amorphous In-Ga-Zn oxide (In:Ga:Zn = 2:1:2), metal with a share of the trapped electrons at an O vacancy (charge 0) by r2SCAN (remark: such values missed their lab check; a learned potential made the glass; some sites may ionize in a larger cell) => size of the quadrupole coupling C_Q of ⁶⁷Zn (mean over 7 sites where that is Zn) 22.6 MHz, size of the quadrupole coupling C_Q of ⁶⁷Zn (lowest of 7 sites where that is Zn) 14.9 MHz, size of the quadrupole coupling C_Q of ⁶⁷Zn (highest of 7 sites where that is Zn) 36.5 MHz, scatter (1σ) of the size of the quadrupole coupling C_Q of ⁶⁷Zn (over 7 sites where that is Zn) 7.3 MHz, size of the quadrupole coupling C_Q of ⁷¹Ga (mean over 11 sites where that is Ga) 19.0 MHz, size of the quadrupole coupling C_Q of ⁷¹Ga (lowest of 11 sites where that is Ga) 12.1 MHz